O5Sr2W (100) surface (C2/c, #15), Sr termination above 2 O | r²SCAN | outward shift δz of outer Sr atoms with respect to mid-slab -0.21 Å
K4N6O12Ru (10-11) surface (R-3, #148), O termination above KO | r²SCAN | outward shift δz of outer O atoms with respect to mid-slab -0.07 Å